DFT results

F/a-SiO2 at 4.1 F atoms nm⁻², Hf atom (in C4H12HfO4; bonded to 4 O, and to O of the surface) of reacted Hf(OMe)4 (split into C3H9HfO3 (on O) and CH3O (on Si)), θ = 0.69 nm⁻² by HSE06 ΔSCF on r2SCAN+rVV10 geometries (remark: not checked against measurements; one small patch, and a learned potential made the glass; the surface is metastable, as it has a lower form; other products may be lower; less sure for a transition metal in a compound) -> core-level Hf 4f7/2 binding-energy shift (relative to Hf bonded to 4 O in gaseous Hf(OMe)4) 0.47 eV
clean m-HfO2(-111), surface Hf atom (bonded to 6 O, and to N of the adsorbate; 0.8 Å below the adsorbate-free surface's top heavy atom; one of 2 alike) beside intact adsorbed Hf(NEtMe)4, θ = 0.76 nm⁻² by PBEsol ΔSCF on r2SCAN+rVV10 geometries (remark: its lab check passed, but had no case like this; less sure for a transition metal in a compound) -> core-level Hf 4f7/2 binding-energy shift (relative to the substrate's own line) -0.24 eV
clean α-Al2O3(0001), Hf atom (in Cl3Hf; bonded to 3 Cl, and to 3 O of the surface) of the adsorbed product of the step HfCl4 → HfCl3* + Cl*, θ = 0.73 nm⁻² by r2SCAN ΔSCF on r2SCAN+rVV10 geometries (remark: not checked against measurements; the product may have lower forms; less sure for a transition metal in a compound) -> core-level Hf 4f7/2 binding-energy shift (relative to Hf bonded to 4 Cl in gaseous HfCl4) -1.85 eV, initial-state part of the Hf 4f7/2 shift (relative to Hf bonded to 4 Cl in gaseous HfCl4) -0.82 eV, final-state (screening) part of the Hf 4f7/2 shift (relative to Hf bonded to 4 Cl in gaseous HfCl4) -1.03 eV